At the r²SCAN+rVV10 level, rhombohedral I1 Ra2 Sb1 [R-3m, No. 166] shows a V/N of 49.2 Å^3/atom.
According to r²SCAN+rVV10, tetragonal Ba1 N2 Zr1 [P4/nmm, No. 129] has a V/N of 18.1 Å^3/atom.